First-principles data

formula  system  theory  remark  result
InGaZnO$_{4}$ (amorphous)  O atom (bonded to 2 In and 2 Ga; to 2 In and 1 Ga without the defect; 2.93 Å from the defect) at an O vacancy holding one H (charge -1; as H on metal; the missing O was bonded to 1 In, 1 Ga and 1 Zn; nearest metals In at 1.5 Å, Ga at 1.6 Å, Ga at 2.6 Å, Ga at 3.5 Å and Ga at 3.6 Å)  HSE06 on r2SCAN geometries  such values missed their lab check; a learned potential made the glass; the structure isn't a minimum in HSE06; metals trap two of the electrons, and in HSE06 such forms are almost never as stable as charge +1  nuclear quadrupole coupling constant C_Q of ¹⁷O 3.45 MHz
amorphous In-Ga-Zn oxide (In:Ga:Zn = 2:1:2)  O atom (bonded to 3 In and 1 Zn; 3.78 Å from the defect) at interstitial H (charge -1; as a hydroxyl; nearest metals Ga at 2.3 Å, In at 2.4 Å, In at 2.6 Å, Zn at 2.7 Å and In at 2.9 Å)  r2SCAN  such values missed their lab check; a learned potential made the glass; metals trap two of the electrons, and in HSE06 such forms are almost never as stable as charge +1  nuclear quadrupole coupling constant C_Q of ¹⁷O 2.59 MHz; asymmetry parameter of the nuclear quadrupole interaction 0.31
In-Ga-Zn oxide (amorphous, 2:2:1 metal atomic ratio)  O atom (bonded to 2 In, 1 Ga and 1 Zn at 1.91 to 2.30 Å), melt-quench model no. 2, without defects  r2SCAN with semicore states  such values missed their lab check; a learned potential made the glass  nuclear quadrupole coupling constant C_Q of ¹⁷O -4.36 MHz
gallium zinc oxide (amorphous, 1 Ga per 5 Zn)  O atom (bonded to 4 Zn; 3.14 Å from the defect) at interstitial H (charge -1; as a hydroxyl; nearest metals Ga at 2.4 Å, Zn at 2.5 Å, Zn at 2.5 Å, Zn at 2.6 Å and Zn at 3.0 Å)  r2SCAN  such values missed their lab check; a learned potential made the glass; it may ionize in a larger cell; metals trap two of the electrons, and in HSE06 such forms are almost never as stable as charge +1; includes a lasting rearrangement of the glass  nuclear quadrupole coupling constant C_Q of ¹⁷O 1.52 MHz; asymmetry parameter of the nuclear quadrupole interaction 0.19
Ga$_{2}$O$_{3}$ (amorphous)  O atom (bonded to 3 Ga; 1.61 Å from the defect) at an O vacancy holding two H (charge +2; as one H on metal and a hydroxyl; the missing O was bonded to 3 Ga; nearest metals Ga at 1.8 Å, Ga at 1.9 Å, Ga at 2.2 Å, Ga at 2.8 Å and Ga at 2.9 Å)  HSE06 on r2SCAN geometries  such values missed their lab check; a learned potential made the glass  nuclear quadrupole coupling constant C_Q of ¹⁷O -4.53 MHz
amorphous In-Ga-Zn oxide (In:Ga:Zn = 3:1:1)  O atom (bonded to 2 In and 2 Zn; 3.57 Å from the defect) at an O vacancy holding two H (charge 0; as two H on metals; the missing O was bonded to 1 In and 3 Zn; nearest metals Zn at 1.9 Å, Zn at 2.1 Å, In at 2.1 Å, Zn at 2.8 Å and Zn at 3.3 Å)  r2SCAN  such values missed their lab check; a learned potential made the glass  nuclear quadrupole coupling constant C_Q of ¹⁷O -1.60 MHz; asymmetry parameter of the nuclear quadrupole interaction 0.67
amorphous Ga-Zn oxide (Ga:Zn = 1:2)  O atom (bonded to 3 Ga at 1.87 to 1.96 Å), defect-free, quenched sample 1  r2SCAN with semicore states  such values missed their lab check; a learned potential made the glass  nuclear quadrupole coupling constant C_Q of ¹⁷O 6.04 MHz
indium zinc oxide (amorphous, 1 In per 3 Zn)  O atom (bonded to 2 In and 2 Zn; 3.98 Å from the defect) at interstitial H (charge -1; as a hydroxyl; nearest metals Zn at 2.4 Å, Zn at 2.5 Å, Zn at 2.6 Å, Zn at 2.6 Å and Zn at 2.7 Å)  HSE06 on r2SCAN geometries  such values missed their lab check; a learned potential made the glass; it may ionize in a larger cell; metals trap two of the electrons, and in HSE06 such forms are almost never as stable as charge +1  nuclear quadrupole coupling constant C_Q of ¹⁷O 3.51 MHz
gallium zinc oxide (amorphous, 2 Ga per 1 Zn)  O atom (bonded to 2 Ga and 1 Zn; 3.13 Å from the defect) at an O vacancy (charge 0; the missing O was bonded to 3 Ga; nearest metals Ga at 1.4 Å, Ga at 1.6 Å, Ga at 2.3 Å, Zn at 3.2 Å and Ga at 3.3 Å)  r2SCAN  such values missed their lab check; a learned potential made the glass  nuclear quadrupole coupling constant C_Q of ¹⁷O 4.72 MHz; asymmetry parameter of the nuclear quadrupole interaction 0.20
amorphous In-Zn oxide (In:Zn = 1:5)  O atom (bonded to 1 In and 3 Zn; 3.55 Å from the defect) at interstitial H (charge -1; as H on metal; nearest metals Zn at 1.7 Å, Zn at 1.7 Å, In at 2.7 Å, In at 3.0 Å and Zn at 3.0 Å)  LAK on r2SCAN geometries  such values missed their lab check; a learned potential made the glass; usually not the lowest form at this charge  nuclear quadrupole coupling constant C_Q of ¹⁷O -2.30 MHz
In-Ga-Zn oxide (amorphous, 2:1:1 metal atomic ratio)  O atom (bonded to 3 In and 1 Zn; 3.66 Å from the defect) at an O vacancy holding one H (charge -1; as H on metal; the missing O was bonded to 2 In and 1 Ga; nearest metals Ga at 1.5 Å, In at 1.7 Å, In at 2.3 Å, Ga at 3.8 Å and In at 3.9 Å)  r2SCAN  such values missed their lab check; a learned potential made the glass; metals trap two of the electrons, and in HSE06 such forms are almost never as stable as charge +1; the sign means little, as η is near 1  nuclear quadrupole coupling constant C_Q of ¹⁷O -2.97 MHz; asymmetry parameter of the nuclear quadrupole interaction 0.97
amorphous In-Ga-Zn oxide (In:Ga:Zn = 1:1:4)  O atom (bonded to 1 Ga and 3 Zn; 3.18 Å from the defect) at an O vacancy (charge 0; the missing O was bonded to 1 In and 3 Zn; nearest metals Zn at 1.5 Å, Zn at 1.7 Å, Zn at 1.8 Å, In at 2.3 Å and Zn at 3.3 Å)  r2SCAN  such values missed their lab check; a learned potential made the glass  nuclear quadrupole coupling constant C_Q of ¹⁷O 2.53 MHz; asymmetry parameter of the nuclear quadrupole interaction 0.72
In-Ga-Zn oxide (amorphous, 1:3:2 metal atomic ratio)  O atom (bonded to 2 Ga at 1.80 to 1.82 Å), melt-quench model no. 7, without defects  LAK on r2SCAN geometries  such values missed their lab check; a learned potential made the glass  nuclear quadrupole coupling constant C_Q of ¹⁷O 5.61 MHz
In-Ga-Zn oxide (amorphous, 1:2:1 metal atomic ratio)  O atom (bonded to 2 In and 1 Ga; 3.03 Å from the defect) at interstitial H (charge +1; as a hydroxyl; nearest metals Ga at 2.5 Å, In at 2.7 Å, Zn at 2.7 Å, In at 2.9 Å and Ga at 2.9 Å)  LAK on r2SCAN geometries  such values missed their lab check; a learned potential made the glass  nuclear quadrupole coupling constant C_Q of ¹⁷O 3.41 MHz
amorphous Ga-Zn oxide (Ga:Zn = 5:1)  O atom (bonded to 2 Ga; 2.74 Å from the defect) at interstitial H (charge -1; as H on metal; nearest metals Ga at 1.6 Å, Ga at 2.5 Å, Ga at 2.8 Å, Ga at 3.0 Å and Ga at 3.3 Å)  HSE06 on r2SCAN geometries  such values missed their lab check; a learned potential made the glass; usually not the lowest form at this charge; the sign means little, as η is near 1  nuclear quadrupole coupling constant C_Q of ¹⁷O -5.46 MHz
In-Ga-Zn oxide (amorphous, 5:1:6 metal atomic ratio)  O atom (neighbours Zn at 2.03 Å (which has 4 O), In at 2.10 Å (5 O), In at 2.11 Å (6 O), In at 2.17 Å (6 O); 3.94 Å from the defect) at an O vacancy holding one H (charge -1; as H on metal; the missing O was bonded to 1 In and 3 Zn; nearest metals Zn at 1.6 Å, Zn at 1.8 Å, In at 2.0 Å, Zn at 2.2 Å and Zn at 3.1 Å)  LAK on r2SCAN geometries  such values missed their lab check; a learned potential made the glass; it may ionize in a larger cell; metals trap two of the electrons, and in HSE06 such forms are almost never as stable as charge +1  nuclear quadrupole coupling constant C_Q of ¹⁷O 3.56 MHz; asymmetry parameter of the nuclear quadrupole interaction 0.52
In-Ga-Zn oxide (amorphous, 10:1:1 metal atomic ratio)  O atom (bonded to 4 In; 3.49 Å from the defect) at interstitial H (charge +1; as a hydroxyl; nearest metals In at 2.5 Å, In at 2.7 Å, Zn at 2.7 Å, In at 2.9 Å and In at 3.1 Å)  r2SCAN  such values missed their lab check; a learned potential made the glass  nuclear quadrupole coupling constant C_Q of ¹⁷O -2.37 MHz; asymmetry parameter of the nuclear quadrupole interaction 0.14
amorphous In-Zn oxide (In:Zn = 1:1)  O atom (bonded to 1 In and 3 Zn at 1.95 to 2.13 Å), defect-free, quenched sample 4  HSE06 on r2SCAN geometries  such values missed their lab check; a learned potential made the glass; the sign means little, as η is near 1  nuclear quadrupole coupling constant C_Q of ¹⁷O -2.93 MHz
amorphous In-Ga-Zn oxide (In:Ga:Zn = 1:1:2)  O atom (bonded to 4 Zn at 1.92 to 2.09 Å), defect-free, quenched sample 2  r2SCAN with semicore states  such values missed their lab check; a learned potential made the glass  nuclear quadrupole coupling constant C_Q of ¹⁷O 2.39 MHz
In$_{2}$O$_{3}$ (amorphous)  O atom (bonded to 4 In; to 3 In without the defect; 3.51 Å from the defect) at interstitial H (charge -1; as a hydroxyl; nearest metals In at 2.7 Å, In at 2.9 Å, In at 2.9 Å, In at 3.0 Å and In at 3.2 Å)  HSE06 on r2SCAN geometries  such values missed their lab check; a learned potential made the glass; the structure isn't a minimum in HSE06; it may ionize in a larger cell; metals trap two of the electrons, and in HSE06 such forms are almost never as stable as charge +1; includes a lasting rearrangement of the glass  nuclear quadrupole coupling constant C_Q of ¹⁷O -3.30 MHz
indium gallium oxide (amorphous, 2 In per 1 Ga)  O atom (bonded to 3 In and 1 Ga; 3.63 Å from the defect) at an O vacancy holding two H (charge 0; as two H on metals; the missing O was bonded to 4 In; nearest metals In at 2.1 Å, In at 2.2 Å, In at 2.6 Å, In at 2.6 Å and In at 3.5 Å)  LAK on r2SCAN geometries  such values missed their lab check; a learned potential made the glass  nuclear quadrupole coupling constant C_Q of ¹⁷O 2.39 MHz
In-Ga-Zn oxide (amorphous, 2:1:3 metal atomic ratio)  O atom (bonded to 2 In and 1 Zn; 2.72 Å from the defect) at an O vacancy (charge +2; the missing O was bonded to 2 In and 1 Zn; nearest metals Zn at 2.1 Å, In at 2.2 Å, In at 2.3 Å, In at 3.3 Å and Zn at 3.5 Å)  LAK on r2SCAN geometries  such values missed their lab check; a learned potential made the glass  nuclear quadrupole coupling constant C_Q of ¹⁷O 5.41 MHz
indium zinc oxide (amorphous, 5 In per 1 Zn)  O atom (bonded to 4 In; 2.82 Å from the defect) at interstitial H (charge +1; as a hydroxyl; nearest metals In at 2.5 Å, In at 2.6 Å, In at 2.7 Å, In at 2.9 Å and In at 3.0 Å)  HSE06 on r2SCAN geometries  such values missed their lab check; a learned potential made the glass  nuclear quadrupole coupling constant C_Q of ¹⁷O 3.77 MHz
In-Ga-Zn oxide (amorphous, 4:2:3 metal atomic ratio)  O atom (bonded to 2 In, 1 Ga and 1 Zn; to 2 In and 1 Ga without the defect; 3.63 Å from the defect) at interstitial H (charge -1; as a hydroxyl; nearest metals In at 2.6 Å, In at 2.7 Å, In at 3.0 Å, Zn at 3.0 Å and In at 3.2 Å)  LAK on r2SCAN geometries  such values missed their lab check; a learned potential made the glass; metals trap two of the electrons, and in HSE06 such forms are almost never as stable as charge +1  nuclear quadrupole coupling constant C_Q of ¹⁷O 1.37 MHz